{"formula": "ReNi2", "sg": "Immm", "xc": "r²SCAN", "remark": "54% if the elements aren't told apart", "fraction of the Wulff shape covered by the predominant {hkl} family [%]": 42}
{"formula": "SbAs3Te6", "sg": "Cm", "xc": "r2SCAN+rVV10", "fraction of the Wulff shape covered by the predominant {hkl} family [%]": 27}